DFT results

With HSE06 ΔSCF on r2SCAN geometries, we obtain for Li_Al–V_N in wurtzite aluminium nitride (P6₃mc, no. 186) (charge +1, atom: Al with 4 N at 1.81 to 2.24 Å and 1 Al at 2.64 Å, 2.6 Å from the defect) (remark: such values missed their lab check, which had only other elements) an Al 2p binding energy shift with respect to the pristine bulk of 1.09 eV.

Calculations on an Al atom (bonded to 1 N at 1.84 Å and 7 Ti at 2.79 to 3.17 Å; bonded to the added N; in the electrode's outer plane) at N on O's site (1.6 Å into the amorphous HfO2 from the electrode's outer plane) in a stack of amorphous HfO2 between Ti3AlC(001) electrodes with LAK ΔSCF on r2SCAN geometries (remark: atoms' shifts narrowly missed their lab check; one small model of the interface; the stack's own moments are left out; the frozen core made Al's shifts 12% off in test molecules) yield a ΔBE of Al 2p (reference: mean line inside the electrode, defect absent) of 0.23 eV.

With PBEsol ΔSCF on r2SCAN geometries, we obtain for O_As–O_As in zinc-blende aluminium arsenide (charge +2, atom: Al with 2 O at 1.89 Å and 2 As at 2.58 Å, 1.9 Å from the defect) (remark: such values missed their lab check, which had only other elements; one k-point can split like atoms by about 0.3 eV) an Al 2p binding energy shift with respect to the pristine bulk of 2.04 eV.

Calculations on an Al atom (bonded to 3 N at 1.81 to 1.82 Å; 2.4 Å from the defect's centre; 0.8 Å into the Al0.25Ga0.75N from the interface at the N face (000-1) of GaN) at an N vacancy (charge +3; 1.6 Å into the Al0.25Ga0.75N from the interface at the N face (000-1) of GaN) in a stack of Al₀.₂₅Ga₀.₇₅N grown pseudomorphically on GaN(0001) with HSE06 ΔSCF (remark: atoms' shifts narrowly missed their lab check; one small model of the interface; the alloy is an ordered stand-in; the frozen core made Al's shifts 12% off in test molecules) yield an Al 2p core-level shift relative to the same atom in the defect-free structure of 1.83 eV.

With HSE06 ΔSCF, we obtain for an Al atom (bonded to 5 O at 1.80 to 1.92 Å; 2.3 Å from the defect's centre; 2.1 Å into the amorphous Al2O3 from the interface) at an O vacancy with added F (charge +1; 2.1 Å into the amorphous Al2O3 from the interface) in a stack of amorphous InGaZn₄O₇ capped with amorphous Al₂O₃ (remark: atoms' shifts narrowly missed their lab check; one small model of the interface; the frozen core made Al's shifts 12% off in test molecules) an Al 2p BE shift (reference: mean peak position inside the amorphous Al₂O₃, defect absent) of 0.14 eV.

With r2SCAN ΔSCF, we obtain for Cl_O–Mg_Al in alpha-aluminum(III) oxide (R3̄c, no. 167) (charge 0, atom: Al with 5 O at 1.78 to 2.01 Å and 1 Cl at 2.12 Å, 2.1 Å from the defect) (remark: such values missed their lab check, which had only other elements) an Al 2p binding energy shift with respect to the pristine bulk of 0.07 eV, an initial-state contribution to the Al 2p core-level shift relative to the perfect crystal of 0.19 eV and a final-state contribution to the Al 2p core-level shift relative to the perfect crystal of -0.12 eV.

Calculations on an Al atom (bonded to 4 N at 1.89 to 1.92 Å; 5.6 Å from the defect's centre; 3.9 Å into the Al0.25Ga0.75N from the interface at the N face (000-1) of Al0.25Ga0.75N) at interstitial H (charge +1; 5.1 Å into the Al0.25Ga0.75N from the interface at the N face (000-1) of Al0.25Ga0.75N) in a stack of SiO₂ on polar-face Al₀.₂₅Ga₀.₇₅N with PBEsol ΔSCF on HSE06 geometries (remark: atoms' shifts narrowly missed their lab check; one small model of the interface; the frozen core made Al's shifts 12% off in test molecules; not converged with the cell's size) yield an Al 2p core-level shift relative to the mean binding energy inside defect-free Al₀.₂₅Ga₀.₇₅N of 0.14 eV and an initial-state term of the Al 2p XPS chemical shift, measured from the mean peak position within the Al₀.₂₅Ga₀.₇₅N layer of the defect-free model of 0.12 eV.

Calculations on an Al atom (bonded to 1 F at 1.71 Å and 4 O at 1.82 to 2.05 Å; bonded to the added F; 2.2 Å into the amorphous Al2O3 from the interface) at an As dangling bond (backed by one As, one Ga and one In) with added F (charge -1; spin moment 1 μB; 0.2 Å into the In0.5Ga0.5As from the interface) in a stack of Al2O3 on As-terminated In0.5Ga0.5As(001) with HSE06 ΔSCF (remark: atoms' shifts narrowly missed their lab check; one small model of the interface; the alloy is an ordered stand-in; the mean of any spin-split line; the passivant doesn't stay bonded at the defect; the defect has rebonded away from its first site; the frozen core made Al's shifts 12% off in test molecules) yield an Al 2p core-level shift relative to the same atom in the defect-free structure of -0.96 eV.

Calculations on Al_Si–B_Si in 4H-carborundum (P6₃mc, no. 186) (4H polytype, charge 0, on the Si site with 4 C at 1.88 to 1.89 Å and the Si site with 4 C at 1.89 to 1.90 Å, atom: Al with 4 C at 1.97 to 2.05 Å, part of the defect) with HSE06 ΔSCF on r2SCAN geometries (remark: such values missed their lab check, which had only other elements) yield an Al 2p BE shift referenced to the aluminum-on-silicon defect with charge -1 of 0.68 eV.

Calculations on an Al atom (bonded to 4 N at 1.89 to 1.91 Å; 3.3 Å from the defect's centre; 3.3 Å into the Al0.25Ga0.75N from the interface at the metal face (0001) of Al0.25Ga0.75N) at interstitial H (charge +1; 1.4 Å into the Al0.25Ga0.75N from the interface at the metal face (0001) of Al0.25Ga0.75N) in a stack of Si₃N₄ on polar-face Al₀.₂₅Ga₀.₇₅N with r2SCAN ΔSCF on HSE06 geometries (remark: atoms' shifts narrowly missed their lab check; one small model of the interface; the frozen core made Al's shifts 12% off in test molecules) yield an Al 2p core-level shift relative to the same atom in the defect-free structure of 0.43 eV.

With HSE06 ΔSCF on r2SCAN geometries, we obtain for Al_Zn–Hᵢ in sphalerite zinc monoselenide (charge 0, atom: Al with 1 H at 1.62 Å and 4 Se at 2.44 to 2.79 Å, part of the defect) (remark: such values missed their lab check, which had only other elements) an Al 2p BE shift referenced to the aluminum-on-zinc defect with charge +1 of -1.07 eV.

Calculations on Al_Hf–Sr_Hf in monoclinic hafnium(IV) oxide (charge -3, atom: Al with 6 O at 1.80 to 2.22 Å, part of the defect) with HSE06 ΔSCF on r2SCAN geometries (remark: such values missed their lab check, which had only other elements) yield an Al 2p BE shift referenced to the aluminum-on-hafnium defect with charge -1 of -0.76 eV.

With r2SCAN ΔSCF on HSE06 geometries, we obtain for an Al atom (bonded to 4 O at 1.73 to 1.81 Å; 2.1 Å from the defect's centre; 4.0 Å into the amorphous Al2O3 from the interface) at an O vacancy (charge +2; 4.4 Å into the amorphous Al2O3 from the interface) in a stack of amorphous Al2O3 on β-Ga2O3(-201) (remark: atoms' shifts narrowly missed their lab check; one small model of the interface; the glass has partly ordered; the frozen core made Al's shifts 12% off in test molecules) an Al 2p BE shift (reference: mean peak position inside the amorphous Al₂O₃, defect absent) of 1.39 eV.

Calculations on an Al atom (bonded to 5 O at 1.82 to 1.92 Å; 1.9 Å from the defect's centre; 4.9 Å into the amorphous Al2O3 from the interface) at an O vacancy (charge +2; 4.3 Å into the amorphous Al2O3 from the interface) in a stack of Si(001) with an overlayer of Al₂O₃ with HSE06 ΔSCF (remark: atoms' shifts narrowly missed their lab check; one small model of the interface; includes a wider rearrangement of the stack; an unsure alignment; the frozen core made Al's shifts 12% off in test molecules) yield an Al 2p core-level shift relative to the same atom in the defect-free structure of 0.94 eV.

With r2SCAN ΔSCF on HSE06 geometries, we obtain for an Al atom (bonded to 5 O at 1.76 to 2.08 Å; 3.6 Å from the defect's centre; 4.5 Å into the amorphous Al2O3 from the interface) at an O vacancy (charge +2; 3.5 Å into the amorphous Al2O3 from the interface) in a stack of Ge(001) with an overlayer of Al₂O₃ (remark: atoms' shifts narrowly missed their lab check; one small model of the interface; includes a wider rearrangement of the stack; the frozen core made Al's shifts 12% off in test molecules) an Al 2p core-level shift relative to the same atom in the defect-free structure of 1.74 eV.

Calculations on an Al atom (bonded to 4 O at 1.70 to 1.83 Å; 2.5 Å from the defect's centre; 4.5 Å into the amorphous Al2O3 from the interface at the Ga face (0001) of Al0.25Ga0.75N) at interstitial H (charge -1; 3.4 Å into the amorphous Al2O3 from the interface at the Ga face (0001) of Al0.25Ga0.75N) in a stack of Al₂O₃/Al₀.₂₅Ga₀.₇₅N(0001) interface with r2SCAN ΔSCF on HSE06 geometries (remark: atoms' shifts narrowly missed their lab check; one small model of the interface; the glass has partly ordered; the frozen core made Al's shifts 12% off in test molecules) yield an Al 2p core-level shift relative to the same atom in the defect-free structure of -0.15 eV.

Calculations on Al_Si–Si_Hf in zircon-type hafnium(IV) silicate (charge -1, atom: Al with 4 O at 1.74 to 1.78 Å, part of the defect) with PBEsol ΔSCF on r2SCAN geometries (remark: such values missed their lab check, which had only other elements) yield an Al 2p BE shift referenced to the aluminum-on-silicon defect with charge -1 of 0.65 eV.

Calculations on Al on Ti's site next to Mg on Ti's site in rutile TiO2 (P42/mnm) (charge -3, atom: Al with 6 O at 1.87 to 1.95 Å, part of the defect) with PBEsol ΔSCF on r2SCAN geometries (remark: such values missed their lab check, which had only other elements) yield an Al 2p BE shift referenced to the aluminum-on-titanium defect with charge -1 of -0.10 eV.

Calculations on an Al atom (bonded to 3 O at 1.73 to 1.74 Å and 1 Cl at 2.18 Å; bonded to the added Cl; 3.9 Å into the amorphous Al2O3 from the interface) at an O vacancy with added Cl (charge +1; 2.1 Å into the amorphous Al2O3 from the interface) in a stack of amorphous InGaZnO₄ capped with amorphous Al₂O₃ with r2SCAN ΔSCF on HSE06 geometries (remark: atoms' shifts narrowly missed their lab check; one small model of the interface; includes a wider rearrangement of the stack; the frozen core made Al's shifts 12% off in test molecules) yield an Al 2p BE shift (reference: mean peak position inside the amorphous Al₂O₃, defect absent) of 0.30 eV.